DFT results

Compound & Space group & System & Theory & Remark & Result & observed \\
\hline
hafnium zirconate(010) slab & Pc, no. 7 & 5.0 Å film & GGA-PBEsol & - & ionization potential 7.26 eV & - \\
NaBiSe$_2$ & R3m, no. 160 & neutral Se on the Bi site (Se$_{\mathrm{Bi}}$), 32-atom cell & GGA-PBEsol & - & mean outward shift of the defect site's first shell of neighbours -0.073 Å; largest shift of a host atom 0.142 Å & - \\
GaAlNP & P3m1 & (11-20) surface, 3.5 Å film & GGA-PBEsol & - & calculated band gap 2.41 eV & - \\
3R-moly disulfide & R3m, no. 160 & atomically thin sheet, 5 layers & PBE+D3(BJ) & - & mean distance to the nearest neighbour 2.400 Å; height between the outermost atoms 27.17 Å; mean spacing of the layers 6.008 Å & - \\
TiW3 & Cmmm & (010) surface, 6.7 Å film & GGA-PBEsol & - & surface energy 3.27 J/m2 & - \\
W$_2$Mo$_2$S$_3$Se$_5$ & Pm, no. 6 & neutral vacant S site (Va$_{\mathrm{S}}$) (site 1 of 3), 24-atom cell, from the pure elements & rev-vdW-DF2 & doubtful: it includes the strain energy of another functional's geometry & formation energy 3.50 eV & - \\
CdZnO$_2$ & Cm, no. 8 & - & GGA-PBEsol & - & lattice constant a 12.47 Å; lattice constant b 3.384 Å; lattice constant c 8.175 Å; β of the conventional cell 104.5 ° & - \\
Si$_6$CGe$_5$ & P3m1, no. 156 & neutral native C interstitial (C$_{\mathrm{i}}$), 36-atom cell & GGA-PBE & - & density of states within about 0.4 eV of the Fermi level 0.124 states/eV per atom & - \\
lead monosulfide & P6$_3$mc, no. 186 & - & r²SCAN & doubtful: it includes the strain energy of another functional's geometry & formation energy -0.63 eV/atom & PbS (Fm-3m): formation enthalpy -100.4 kJ/mol, or -0.5203 eV/atom (298 K) \\
La$_3$ZnO$_4$ & P$\bar{4}$3m, no. 215 & - & GGA-PBEsol & doubtful & density of states within about 0.4 eV of the Fermi level 0.497 states/eV per atom & - \\
NbSn$_2$(010) slab & Fddd, no. 70 & 7.4 Å film & GGA-PBE & - & density of states within about 0.2 eV of the Fermi level 0.739 states/eV per atom & - \\
δ′-niobium(III) nitride(10$\bar{1}$0) slab & - & 10.2 Å film & GGA-PBEsol & - & calculated band gap 0.00 eV & bulk NbN (δ, cubic, Fm-3m): band gap 0 eV (a metal, no gap) \\
BaAl$_4$(100) slab & I4/mmm, no. 139 & 13.6 Å film & WC & - & work function 3.08 eV & - \\
calcium diiodide & Pnnm, no. 58 & - & PET-MAD-S 1.6 (machine-learned potential) & - & formation energy -1.99 eV/atom & CaI2 (P-3m1): formation enthalpy -535.9 kJ/mol, or -1.851 eV/atom (298 K) \\
CdMgSSe & R3m & (11-20) surface, 8.4 Å film & GGA-PBE & - & mean distance to the nearest neighbour 2.473 Å; distance between the film's outermost nuclei 6.763 Å; shortest distance between two atoms 2.391 Å & - \\
CdZn$_4$S$_5$ & I$\bar{4}$m2, no. 119 & - & Stillinger-Weber (force field) & - & shear modulus (Hill average) 26.16 GPa; Young's modulus (Hill average) 70.32 GPa; elastic constant C11 121.0 GPa; elastic constant C12 48.97 GPa; elastic constant C13 58.03 GPa; elastic constant C33 104.0 GPa & - \\
SnGeSi$_2$O$_8$ & Imm2, no. 44 & - & GGA-PBEsol & doubtful: the cell and its end members may not have kept one structure & energy of mixing from SnSiO4 and GeSiO4 in the I41md structure 22.88 meV/atom & - \\
TiPtS$_4$ & P$\bar{3}$m1, no. 164 & neutral Ti on the S site (Ti$_{\mathrm{S}}$) (next to 3 Ti), 24-atom cell & optB86b-vdW & - & density of states within about 0.4 eV of the Fermi level 0.567 states/eV per atom & - \\
SnSi$_2$C$_3$ & Imm2, no. 44 & neutral C on the Si site (C$_{\mathrm{Si}}$), 30-atom cell & MS2 & - & calculated widest gap near the Fermi level 1.176 eV; calculated gap between filled and empty levels 1.176 eV & - \\
Pt$_4$SeS$_7$ & - & atomically thin sheet & WC & doubtful & electron affinity 4.65 eV & - \\
Ca$_2$Au$_2$Pb & P4/mbm, no. 127 & - & GGA-PBEsol & - & formation energy -0.70 eV/atom & - \\
Sc4YN5 & C2/m & (100) surface, 18.8 Å film & HSE & - & electron affinity 3.12 eV & - \\
FeCo$_2$NiB$_4$ & Amm2, no. 38 & neutral vacant B site (Va$_{\mathrm{B}}$) (next to 2 B, 3 Co, 2 Fe and 2 Ni), 24-atom cell & r²SCAN & doubtful & density of states within about 0.4 eV of the Fermi level 0.473 states/eV per atom; spin polarisation near the Fermi level -20.22 %; net spin moment of the cell 4.265 μB; largest spin moment on one atom 1.623 μB & - \\
Rb2Mg2SbBi & P4mm & - & GGA-PBE & - & lattice constant a 4.973 Å; lattice constant c 8.706 Å & - \\